Computed values

r²SCAN+rVV10 and r²SCAN predicts that Ba2CaSnSe4 [P2/m] has a mean polar LO phonon energy of 17 meV. r²SCAN+rVV10 and r²SCAN predicts that Sr4OI6 [P63mc] has a mean polar LO phonon energy of 21 meV. DFT-r2SCAN gives Sr4N2S [Cmcm] a mean polar LO phonon energy of 37 meV. DFT-r2SCAN gives monoclinic ruthenium tetraphosphide a mean polar LO phonon energy of 36 meV. DFT-r2SCAN predicts that ferroselite (iron diselenide) has a mean polar LO phonon energy of 40 meV. DFT-r2SCAN predicts that MgCo2S4 (magnesium cobalt sulfide) [Fd-3m] has a mean polar LO phonon energy of 38 meV. r²SCAN+rVV10 and r²SCAN predicts that 3R-molybdenum diselenide has a mean polar LO phonon energy of 37 meV. r²SCAN+rVV10 and r²SCAN gives AlAsS4 [I222] a mean polar LO phonon energy of 50 meV.